Formula & Space group & Theory & Largest normal-mode wavenumber at the simulation cell's Brillouin-zone center [1/cm] \\
\hline
monoclinic Cl$_{2}$La$_{2}$OPb$_{2}$S$_{3}$ & Pm & DFT (r2SCAN) & 427.5 \\